First-principles data

Crystal, Symmetry, Theory, Result
calcite-type SrCO3, -, HSE06, calculated least direct gap 6.69 eV; calculated band gap with spin-orbit coupling 6.56 eV
Gd2VO5, #8, r2SCAN+U, calculated least direct gap 0.94 eV